Calculated properties

surface reaction BH3(ads) + F(ads) → BH2(ads) + HF(ads) on Mo(110) bearing 10.7 preadsorbed F per nm², 1.12 nm² of surface per periodic cell
functional: r²SCAN+rVV10//rev-vdW-DF2
remark: the same calculation in rev-vdW-DF2 missed its lab check on clean surfaces' barriers; the layer rearranges into a higher form than its reference, and a lower one may exist; the layer has a lower arrangement that the search missed
activation energy relative to the separately adsorbed reactants: 1.72 eV

reaction tmm* + O* → CH2C(CH)CH2* + OH* on Ru(10-15), tmm: trimethylenemethane
functional: optB88-vdW//rev-vdW-DF2
remark: the same calculation in rev-vdW-DF2 missed its lab check
activation energy relative to the separately adsorbed reactants: 1.76 eV